NiAl (space group Pm-3m), Zn migration by the vacancy mechanism, on Al's site, paired with a vacancy of Al, rich limits set by the pure elements or spontaneous vacancies, ignoring other compounds / optB86b-vdW on r2SCAN geometries (remark: the same calculation in r2SCAN missed its lab check; an upper bound; diffusion in real samples may be far faster) / E_a for diffusion, equilibrium c_v, Ni-rich 2.62 eV / E_a for diffusion, equilibrium c_v, Al-rich 3.68 eV
WSi2 (space group I4/mmm), W migration by the vacancy mechanism, self-diffusion, rich limits set by the pure elements or spontaneous vacancies, ignoring other compounds / optB86b-vdW on r2SCAN geometries (remark: the same calculation in r2SCAN missed its lab check; may not be converged with the cell's size; a structure wasn't relaxed in its final electronic state; diffusion in real samples may be far faster) / E_a for diffusion, equilibrium c_v, W-rich 9.59 eV / E_a for diffusion, equilibrium c_v, Si-rich 8.67 eV
moly disilicide (space group I4/mmm), sodium diffusing by the vacancy mechanism, Si sublattice, paired with V_Si, rich limits at the elemental references or the onset of spontaneous vacancy formation, other compounds not considered / r²SCAN (remark: this method missed its lab check; may not be converged with the cell's size; diffusion in real samples may be far faster) / E_a for diffusion, equilibrium c_v, Mo-rich 2.77 eV / E_a for diffusion, equilibrium c_v, Si-rich 3.47 eV
tantalum disilicide (space group P6₂22), platinum diffusing by the vacancy mechanism, Si sublattice, paired with V_Si, rich limits at the elemental references or the onset of spontaneous vacancy formation, other compounds not considered / PBEsol on r2SCAN geometries (remark: the same calculation in r2SCAN missed its lab check; diffusion in real samples may be far faster) / E_a for diffusion, equilibrium c_v, Ta-rich 2.37 eV / E_a for diffusion, equilibrium c_v, Si-rich 3.24 eV
titanium silicocarbide (space group P6₃/mmc), copper diffusing by the vacancy mechanism, on the Si sublattice, in a pair with one Si vacancy / optB86b-vdW on r2SCAN geometries (remark: the same calculation in r2SCAN missed its lab check; diffusion in real samples may be far faster) / activation energy of diffusion with equilibrium vacancies, referenced to bulk Si 3.13 eV
titanium mononitride (space group Fm3̄m), aluminum diffusing by the vacancy mechanism, N sublattice, paired with V_N, rich limits at the elemental references or the onset of spontaneous vacancy formation, other compounds not considered / PBEsol on r2SCAN geometries (remark: the same calculation in r2SCAN missed its lab check; diffusion in real samples may be far faster) / E_a for diffusion, equilibrium c_v, Ti-rich 2.00 eV / E_a for diffusion, equilibrium c_v, N-rich 4.53 eV
scandium trialuminide (space group Pm3̄m), gold diffusing by the vacancy mechanism, Al sublattice, paired with V_Al, rich limits at the elemental references or the onset of spontaneous vacancy formation, other compounds not considered / r²SCAN (remark: this method missed its lab check; diffusion in real samples may be far faster) / E_a for diffusion, equilibrium c_v, Al-rich 2.68 eV / E_a for diffusion, equilibrium c_v, Sc-rich 2.03 eV
Ti₂AlC (space group P6₃/mmc), copper diffusing by the vacancy mechanism, on the Al sublattice, in a pair with one Al vacancy / PBEsol on r2SCAN geometries (remark: the same calculation in r2SCAN missed its lab check; diffusion in real samples may be far faster) / activation energy of diffusion with equilibrium vacancies, referenced to bulk Al 3.80 eV
hafnium mononitride (space group Fm3̄m), ruthenium diffusing by the vacancy mechanism, N sublattice, paired with V_N, rich limits at the elemental references or the onset of spontaneous vacancy formation, other compounds not considered / RPBE on r2SCAN geometries (remark: the same calculation in r2SCAN missed its lab check; diffusion in real samples may be far faster) / E_a for diffusion, equilibrium c_v, Hf-rich 2.78 eV / E_a for diffusion, equilibrium c_v, N-rich 3.55 eV
TiAlN₂ (space group I4₁/amd), cobalt diffusing by the vacancy mechanism, ordered-alloy cell, substitutional defect at N as a complex with a N monovacancy / optB86b-vdW on r2SCAN geometries (remark: the same calculation in r2SCAN missed its lab check; a lower path may be missing; diffusion in real samples may be far faster) / Q with thermal equilibrium vacancies (relative to N₂) 6.35 eV
RuTi (space group Pm-3m), Ti migration by the vacancy mechanism, self-diffusion, rich limits set by the pure elements or spontaneous vacancies, ignoring other compounds / RPBE on r2SCAN geometries (remark: the same calculation in r2SCAN missed its lab check; diffusion in real samples may be far faster) / E_a for diffusion, equilibrium c_v, Ru-rich 4.35 eV / E_a for diffusion, equilibrium c_v, Ti-rich 5.83 eV
hafnium monocarbide (space group Fm3̄m), copper diffusing by the vacancy mechanism, C sublattice, paired with V_C, rich limits at the elemental references or the onset of spontaneous vacancy formation, other compounds not considered / optB86b-vdW on r2SCAN geometries (remark: the same calculation in r2SCAN missed its lab check; diffusion in real samples may be far faster) / E_a for diffusion, equilibrium c_v, Hf-rich 3.31 eV / E_a for diffusion, equilibrium c_v, C-rich 4.73 eV
titanium trialuminide (space group I4/mmm), lithium diffusing by the vacancy mechanism, Al sublattice, paired with V_Al, rich limits at the elemental references or the onset of spontaneous vacancy formation, other compounds not considered / r²SCAN (remark: this method missed its lab check; an upper bound; diffusion in real samples may be far faster) / E_a for diffusion, equilibrium c_v, Ti-rich 2.98 eV / E_a for diffusion, equilibrium c_v, Al-rich 3.56 eV
Rh (space group Fm-3m), Ni migration by the vacancy mechanism, on Rh's site, paired with a vacancy of Rh / PBEsol on r2SCAN geometries (remark: the same calculation in r2SCAN missed its lab check on differences between solutes) / activation energy of diffusion with equilibrium vacancies 3.92 eV / activation energy for diffusion with a frozen-in vacancy concentration 1.75 eV
wolfram (space group Pm3̄n), cobalt diffusing by the vacancy mechanism, on the W sublattice, in a pair with one W vacancy / r²SCAN (remark: this method missed its lab check on differences between solutes) / activation energy of diffusion with equilibrium vacancies 6.65 eV / activation energy for diffusion with a frozen-in vacancy concentration 2.89 eV
dititanium nitride (space group P4₂/mnm), manganese diffusing by the vacancy mechanism, Ti sublattice, paired with V_Ti, rich limits at the elemental references or the onset of spontaneous vacancy formation, other compounds not considered / PBEsol on r2SCAN geometries (remark: the same calculation in r2SCAN missed its lab check; diffusion in real samples may be far faster) / E_a for diffusion, equilibrium c_v, Ti-rich 6.06 eV / E_a for diffusion, equilibrium c_v, N-rich 3.86 eV